DFT results

At the LAK on r2SCAN geometries level, an O atom (bonded to 1 In and 2 Ga; 3.40 Å from the defect) at an O vacancy holding one H (charge -1; as H on metal; the missing O was bonded to 1 In, 1 Ga and 2 Zn; nearest metals Ga at 1.9 Å, Zn at 2.1 Å, In at 2.3 Å, Ga at 2.4 Å and Zn at 2.5 Å) in amorphous InGaZnO4 (cooled at 270 K/ps) (remark: such values missed their lab check; a learned potential made the glass; metals trap two of the electrons, and in HSE06 such forms are almost never as stable as charge +1) shows a quadrupole coupling C_Q of ¹⁷O of 4.30 MHz.